Computed values

- Cr4Rh4Ir5 (I4/m): DFT-r2SCAN sizes of spin moments (with spin-orbit coupling, Cr) 2.61 μB, sizes of spin moments (with spin-orbit coupling, Ir) 0.25 μB
- UTiF7 (P21): r2SCAN+U formation energy -3.87 eV/atom
- Cs2SrSn2Se4 (C2/m): r2SCAN+rVV10 volume 34.3 Å³/atom
- Sc6AuP2Se3 (C2/m): DFT-r2SCAN calculated band gap 0.00 eV
- YMgO(BO3) (Pnma): DFT-r2SCAN volume 11.5 Å³/atom
- CrCo14Ni (P4/mmm): DFT-r2SCAN field gradient Vzz (Cr) -0.97 ×10²¹ V/m², field gradient's asymmetry (Cr) 0.00, quadrupole coupling size (Cr) 3.51 MHz, highest NQR line (Cr) 1.76 MHz, field gradient Vzz (Ni) -0.88 ×10²¹ V/m², field gradient's asymmetry (Ni) 0.00
- NaCl-type AmN: DFT-r2SCAN states at Fermi level with spin-orbit coupling 1.44 per eV per atom
- Tl2Ag2ThS4 (C2/m): DFT-HSE06 calculated least direct gap 2.12 eV, calculated band gap with spin-orbit coupling 1.94 eV, calculated least direct gap with spin-orbit coupling 2.04 eV
- KGdP2O7 (C2): DFT-r2SCAN magnetisation 0.52 T
- KTiS2 (R-3m): DFT-r2SCAN formation energy -1.59 eV/atom
- MnPd2Pt9 (P4/mmm): DFT-r2SCAN hydrostatic bulk modulus 240 GPa
- GeO2N (Pm): DFT-r2SCAN r2SCAN gap without the coupling 4.19 eV
- CuCdNp2O8 (Cmmm): DFT-r2SCAN sizes of spin moments (with spin-orbit coupling, Cu) 0.66 μB, sizes of spin moments (with spin-orbit coupling, Np) 0.85 μB
- WIr2Zn2 (Cmmm): DFT-r2SCAN field gradient Vzz (W) 4.57 ×10²¹ V/m², field gradient's asymmetry (W) 0.12, field gradient Vzz (Zn) -1.29 ×10²¹ V/m², field gradient's asymmetry (Zn) 0.00, quadrupole coupling size (Zn) 3.79 MHz, highest NQR line (Zn) 1.14 MHz
- C10H12ClNO2 (P-1): r2SCAN+rVV10 volume 9.3 Å³/atom
- Cs3K2NpF9 (P-3m1): DFT-HSE06 calculated band gap 4.19 eV